crystal; system; theory; quadrupole coupling eQVzz/h of ⁶⁹Ga [MHz]; net spin on the atom (in its Voronoi cell) [electrons]
GaN; substitutional Mn impurity at the Ga site complexed with a substitutional F impurity at the N site (MnGa–FN), charge +2, spin 2, about Cs symmetry, nucleus: Ga with 4 N at 1.93 to 1.95 Å, 3.25 Å from the atom with the most spin, mean of 2 alike; r2SCAN on HSE06 geometries; -6.69; 0.014
β-Ga2O3; substitutional C impurity at the O site (CO), charge -1, spin 1/2, on the O site with 3 Ga at a mean 1.87 Å, about Cs symmetry, nucleus: Ga with 1 C at 1.90 Å and 5 O at 1.97 to 2.24 Å, 1.9 Å from the atom with the most spin; DD-PBE0 on HSE06 geometries; -62.8; 0.006